Simulation summary

Q: What does PBEsol give for monoclinic La4PdPt3Si4 [Cc, monoclinic]?
A: The E_form is -1.1 eV/atom.

Q: What does DD-PBE0 give for oxide argyrodite BrLi6O5P?
A: The theoretical lowest direct band-gap energy E_dir is 8.705 eV.